Calculated properties

## tetragonal CaIn in No. 139
DFT-r2SCAN results
unscreened plasma frequency: 4.00 eV
RMS Fermi velocity: 6.58 ×10⁵ m/s
ρλ: 21.3 ×10⁻¹⁶ Ω m²
min. plasma freq.: 2.87 eV
maximum plasma frequency: 5.61 eV
ρλ product along the best axis: 10.9 ×10⁻¹⁶ Ω m²

## hexagonal La$_{2}$Ga$_{3}$Ge in No. 187
DFT-r2SCAN results
interband part of Im ε(ω) at a photon energy of 3 eV: 14
interband part of Im ε(ω) at a photon energy of 5 eV: 8.8

## orthorhombic Ba$_{2}$PdCuSn$_{4}$ in No. 38, 119Sn Mössbauer effect
DFT-r2SCAN results
average isomer shift relative to CaSnO$_{3}$ or SnO$_{2}$: 2.06 mm/s

## orthorhombic La$_{2}$MgAlTe$_{5}$ in No. 36
r2SCAN+rVV10 results
La 5d orbital occupancy per atom: 2.0
La 4f orbital occupancy per atom: 0.2
barycentre of the filled part of the La 4f band referenced to the Fermi energy: -2.65 eV
Al 3p orbital occupancy per atom: 1.9
Te 5s orbital occupancy per atom: 1.7
barycentre of the filled part of the Te 5s band referenced to the Fermi energy: -12.45 eV

## orthorhombic Ti$_{6}$RhIr in No. 65
DFT-r2SCAN results
EFG tensor eigenvalue V$_{zz}$ for Rh: 9.78 ×10²¹ V/m²
asymmetry parameter η of the Rh EFG tensor: 0.17

## trigonal KMgNiAtO$_{6}$ in No. 149
r2SCAN+U results
average spin moment per Ni atom including induced moments: 2 μ_B

## Tl3BaMn2F9 in P-3m1
r2SCAN+U results
electron effective mass in the ab plane: 0.57 mₑ
effective electron mass in the c direction: 0.55 mₑ

## monoclinic SiTeCl in No. 12
r2SCAN+rVV10 results
distance to the convex hull: 43 meV/atom
cohesive energy of the solid: 3.51 eV/atom
density: 3.44 g/cm^3
formation energy with SOC: -0.632 eV/atom

## monoclinic VW in No. 11
DFT-r2SCAN results
ε$_{1}$ at 633 nm: -0.31
imaginary part of the dielectric function at 633 nm: 24

## tetragonal Zn$_{2}$MnWN$_{4}$ in No. 121
DFT-r2SCAN results
formation energy per atom: -0.47 eV/atom

## tetragonal Sc$_{4}$RuIn$_{3}$ in No. 123
DFT-r2SCAN results
bulk elastic modulus: 84 GPa

## tetragonal Ta$_{4}$Ru$_{5}$Ga in No. 123
DFT-r2SCAN results
wavelength at the reflectance minimum: 740 nm
reflectance at the dip minimum: 49 %